{"formula": "Li2PtO3", "sg": "C2/m", "case": "+0.75% uniaxial strain along [100]", "xc": "r2SCAN", "lowest optical phonon at the zone centre (negative if imaginary) [cm⁻¹]": 142.0, "mean electronic relative permittivity": 5.051, "long-wavelength refractive index (mean over directions)": 2.247}
{"formula": "IrCo2Al3", "sg": "P4/mmm, no. 123", "xc": "HSE03", "remark": "doubtful", "volume [Å³ per atom]": 12.2}